First-principles data

Crystal, Case, Method, Remark, Conduction band minimum below the vacuum level [eV]
CrPCl, "sheet, +3% uniaxial strain in its plane, at right angles to a shortest lattice vector", HSEsol, doubtful, 5.3
titanium disulphide (TiS2), free-standing 2D crystal, r2SCAN+SOC, -, 5.8
tungsten(IV) sulfide (WS2), "free-standing 2D crystal, -2% biaxial strain in its plane", HSE06 hybrid DFT, -, 3.7
Bi2SeTe2, free-standing 2D crystal, HSE06@PBE, doubtful, 4.7